Crystal  Symmetry  Case  Functional  Largest displacement of a host atom [angstrom]
SrCd  Pm-3m  neutral N interstitial, 32-atom cell  DFT (PBEsol)  0.255
PbSnSe2  R-3m, #166  Li_i^0, 28 atoms/cell  DFT-LDA  0.270
Ga4Se3S  P3m1, #156  Li_i^0, 32 atoms/cell  PBE+D3(BJ)  0.158
nevskite (BiSe)  P-3m1, #164  C_i^0, 36 atoms/cell  PBE+D3(BJ)  0.699
Sn4SiGe3  P3m1  neutral Li interstitial, 32-atom cell  DFT (PBEsol)  0.111
Hf2Zr3NbN6  P2/m, #10  O_i^0, 24 atoms/cell  DFT (r2SCAN)  0.426
Si7C  P-43m, #215  C_i^0, 32 atoms/cell  DFT (PBE)  1.109
BaMg4Si3  P4/mmm  neutral H interstitial, 32-atom cell  DFT (PBEsol)  0.087